formula & symmetry & system & method & remark & result \\
\hline
wurtzite zinc(II) oxide & - & -2.25% biaxial strain in the (10-10) plane, other dimensions held & Tersoff (force field) & - & strain energy per atom 12.45 meV/atom; average in-plane stress (σxx + σyy)/2 (tensile > 0) -7.795 GPa \\
Ba3V2O8 & R-3m & -0.75% uniaxial strain along [1-100] & r²SCAN & - & strain energy per atom 0.231 meV/atom; stress along the uniaxial loading direction (positive for tension) -0.619 GPa \\
CdZnS2 & R3m, rhombohedral & +1.5% shear strain between [0001] and [11-20] & r²SCAN & - & strain energy per atom 0.294 meV/atom; τ 0.281 GPa \\
BaMgAg2V2O8 & P-3, trigonal & +2.25% uniaxial strain along [1-100], other dimensions held & GGA-PBEsol & - & strain energy per atom 3.186 meV/atom; stress along the uniaxial loading direction (positive for tension) 3.329 GPa \\
MgCdTeS & Pm, monoclinic & +5.4% shear strain between [001] and [010] & GGA-PBEsol & - & strain energy per atom 2.973 meV/atom; τ 0.623 GPa \\
silicon dioxide & Cc, monoclinic & +1.6% biaxial strain in the (010) plane, other dimensions held & GGA-PBEsol & - & strain energy per atom 1.781 meV/atom; average in-plane stress (σxx + σyy)/2 (tensile > 0) 1.161 GPa \\
beta-MoB & Cmcm & +3.6% biaxial strain in the (100) plane, other dimensions held & MACE-MPA-0 (machine-learned potential) & - & strain energy per atom 63.01 meV/atom; average in-plane stress (σxx + σyy)/2 (tensile > 0) 24.57 GPa \\
In3GaTe2Se2 & R3m, rhombohedral & +1.5% shear strain between [1-100] and [11-20] & rVV10 & - & strain energy per atom 0.422 meV/atom; τ 0.278 GPa \\
SrCaAuSb & F-43m & +1.5% uniaxial strain along [100] & PET-OMAD-S (machine-learned potential) & - & strain energy per atom 0.984 meV/atom; stress along the uniaxial loading direction (positive for tension) 0.758 GPa \\
InSiS3 & P-31m, trigonal & -0.5% biaxial strain in the (0001) plane & PET-MAD-S 1.6+D3(BJ) (machine-learned potential) & - & strain energy per atom 0.527 meV/atom; average in-plane stress (σxx + σyy)/2 (tensile > 0) -0.791 GPa \\
Si4C3Ge & I-42m, tetragonal & +1% uniaxial strain along [110], other dimensions held & vdW-DF3-opt2 & - & strain energy per atom 1.291 meV/atom; stress along the uniaxial loading direction (positive for tension) 3.429 GPa \\
In4SnO8 & C2/m, monoclinic & -2.4% uniaxial strain along [001] & r²SCAN & - & strain energy per atom 2.715 meV/atom; stress along the uniaxial loading direction (positive for tension) -2.500 GPa \\
ScAl2CNO & R-3m, rhombohedral & +3% uniaxial strain along [11-20] & r²SCAN & - & strain energy per atom 10.08 meV/atom; stress along the uniaxial loading direction (positive for tension) 9.537 GPa \\
rhombohedral potassium niobium oxide & R3m, rhombohedral & +1% uniaxial strain along [1-100] & GGA-PBEsol & doubtful: the cells may differ in a second way, such as a distortion that only some of them made, so their differences needn't come from the stated change & strain energy per atom 0.236 meV/atom; stress along the uniaxial loading direction (positive for tension) 0.784 GPa \\
2H-carborundum & P63mc, hexagonal & +1% uniaxial strain along [11-20], other dimensions held & r²SCAN & - & strain energy per atom 1.658 meV/atom; stress along the uniaxial loading direction (positive for tension) 5.210 GPa \\
cadmium(II) selenide & P42/mnm, tetragonal & +3.6% shear strain between [110] and [001] & optB88-vdW & - & strain energy per atom 1.205 meV/atom; τ 0.343 GPa \\
Y2ScInN4 & Pmm2 & -1.2% uniaxial strain along [001] & GGA-PBEsol & - & strain energy per atom 1.905 meV/atom; stress along the uniaxial loading direction (positive for tension) -3.763 GPa \\
AcKSe2 & R-3m & -3% biaxial strain in the (0001) plane & PET-MAD-S 1.6 (machine-learned potential) & - & strain energy per atom 14.91 meV/atom; average in-plane stress (σxx + σyy)/2 (tensile > 0) -2.349 GPa \\
cadmium gallium oxide & P-42m, tetragonal & -1.2% biaxial strain in the (001) plane & mBEEF & - & strain energy per atom 2.073 meV/atom; average in-plane stress (σxx + σyy)/2 (tensile > 0) -1.193 GPa \\
Zn6SeSTe4 & I222 & -0.8% biaxial strain in the (010) plane & r2SCAN+rVV10 & - & strain energy per atom 1.100 meV/atom; average in-plane stress (σxx + σyy)/2 (tensile > 0) -0.961 GPa \\
CeCuGe & P63/mmc, hexagonal & +1.6% biaxial strain in the (0001) plane, other dimensions held & PET-OMat-S (machine-learned potential) & - & strain energy per atom 6.058 meV/atom; average in-plane stress (σxx + σyy)/2 (tensile > 0) 2.856 GPa \\
In6WO12 & R-3, rhombohedral & -2.4% uniaxial strain along [0001] & GGA-PBEsol & - & strain energy per atom 4.546 meV/atom; stress along the uniaxial loading direction (positive for tension) -4.968 GPa \\
CaSn2 & P-3m1, trigonal & +3% uniaxial strain along [11-20] & HISS & - & strain energy per atom 4.053 meV/atom; stress along the uniaxial loading direction (positive for tension) 1.374 GPa \\
3R-silver indium oxide & - & +2% uniaxial strain along [11-20] & GGA-PBEsol & - & strain energy per atom 2.088 meV/atom; stress along the uniaxial loading direction (positive for tension) 2.490 GPa \\